DFT results

Crystal  Symmetry  System  Method  Remark  ⁷³Ge isotropic HF parameter a [MHz]  ⁷³Ge axial hyperfine parameter b (defined by A∥ = a + 2b) [MHz]
α-quartz germania  -  Hf at the Ge position paired with a H interstitial defect, charge 0, spin 1/2, about C1 symmetry, nucleus: Ge with 4 O at 1.76 to 2.18 Å, with the most spin  r²SCAN on HSE06 geometries  this charge is never the stable one; the isotropic part lacks core polarization  -546  -14.4
zinc-blende SiGe  F-43m  Zn on Si's site, an ordered alloy, charge -1, spin 1/2, about Cs symmetry, nucleus: Ge with 3 Si at 2.38 to 2.41 Å and 1 Zn at 2.39 Å, 3.93 Å from the atom with the most spin, mean of 2 alike  DD-PBE0 on HSE06 geometries  probably depends on the cell's size; the isotropic part lacks core polarization  -2.87  -1.57
diamond-cubic Ge  Fd-3m  Ta on Ge's site, at the measured lattice, charge -1, spin 1, about Td symmetry, nucleus: Ge with 4 Ge at 2.44 to 2.45 Å, 4.03 Å from the atom with the most spin, mean of 12 alike  r²SCAN on HSE06 geometries  the isotropic part lacks core polarization  -11.7  -0.35